First-principles data

zincblende GaAs, complex formed by a vacancy on the Ga sublattice and a Si-for-Ga substitution, charge 0, spin 1, about C1 symmetry, nucleus: As with 4 Ga at 2.45 to 2.48 Å, 4.02 Å from the atom with the most spin by r2SCAN on HSE06 geometries (remark: the ground state is unsure; the isotropic part lacks core polarization; in a test radical the isotropic part was over 25% off the all-electron value) => isotropic ⁷⁵As hyperfine coupling a 16.2 MHz, axial ⁷⁵As hyperfine coupling b (A∥ = a + 2b) 8.95 MHz